Simulation summary

Crystal & Case & Functional & Remark & Bader charge of Rh (ground state) [e] & Bader charge of Rh (with the core hole, counting its charge) [e] \\
\hline
bare Rh(111) & surface Rh atom (bonded to 9 Rh, and to Si of the adsorbate; 0.1 Å above the adsorbate-free surface's top heavy atom; one of 2 alike) beside intact adsorbed SiCl2, coverage 1.01 per nm² & r2SCAN on r2SCAN+rVV10 geometries & at best metastable, as a reacted form is lower & -0.41 & -0.45 \\